DFT results

compound & case & functional & remark & result \\
\hline
amorphous Ga-Zn oxide (Ga:Zn = 5:1) & O atom (bonded to 2 Ga and 1 Zn at 1.83 to 1.95 Å) (the lower in coupling of 2 such), defect-free, quenched sample 8 & LAK on r²SCAN geometries & such values missed their lab check; a learned potential made the glass & ¹⁷O quadrupole coupling constant (C_Q) 4.32 MHz \\
HfO2 & recoiling O atom, monoclinic baddeleyite structure, axes a < b < c, β = 99°, bonded to 3 Hf, 192-atom cell at 0 K, kicked about 3° off [-100], 59° from pointing at a bonded neighbour, on a line that passes 1.0 Å from the Hf atom 3.4 Å ahead, one trajectory after a recoil of 42.8 eV & r²SCAN molecular dynamics & the pseudopotentials are a few % off in the closest collision & PKA kinetic energy at t = 27.47 fs 6.64 eV; PKA kinetic energy at t = 42.22 fs 5.28 eV; PKA kinetic energy at t = 62.42 fs 0.36 eV; PKA kinetic energy at t = 94.09 fs 1.49 eV; PKA kinetic energy at t = 139.49 fs 0.52 eV; PKA kinetic energy at t = 207.73 fs 0.60 eV \\
Hf$_{0.5}$Zr$_{0.5}$O$_{2}$, tetragonal, S.G. P42/nmc, cation sites 3.12% Sr and 6.25% Ta & zero stress, one Zr$_{15}$Hf$_{14}$Ta$_{2}$SrO$_{64}$ special quasirandom structure (SQS) & r²SCAN+rVV10 & the tetragonal cell is distorted, and is tetragonal only on average & mean Born effective charge on Ta atoms 6.29 e; mean Born effective charge on Hf atoms 5.32 e; mean Born effective charge on Zr atoms 5.39 e; mean Born effective charge on Sr atoms 2.58 e; mean Born effective charge on O atoms -2.66 e \\
bare Cu(111) surface & N atom (bonded to 2 C and Sb) of intact adsorbed Sb(NMe2)3, adsorbed at a surface density of 1.14 × 10¹⁴ per cm² & PBEsol ΔSCF on r²SCAN+rVV10 geometries & not checked against measurements & core-level N 1s binding-energy shift (relative to N bonded to 2 C and Sb in gaseous Sb(NMe2)3, after adding the adsorbate-free surface's work function) -0.89 eV \\